First-principles data

U$_3$NaRb$_3$S$_8$ (#166) by r2SCAN+rVV10 => mean Bader charge (Rb) 0.82 e, mean Bader charge (Na) 0.86 e, mean Bader charge (U) 2.11 e, mean Bader charge (S) -1.20 e
Ni$_5$GeAs$_2$ (#71) by DFT (r2SCAN) => reflectance (450 nm) 43 %, reflectance (550 nm) 57 %, reflectance (633 nm) 60 %, reflectance (650 nm) 60 %
GaPt$_5$Mg$_4$ (#123) by DFT (r2SCAN) => reflectance (450 nm) 56 %, reflectance (550 nm) 58 %, reflectance (633 nm) 62 %, reflectance (650 nm) 62 %
Na$_2$Te$_2$O$_7$ (#74) by DFT (r2SCAN) => volume 12.4 Å³ per atom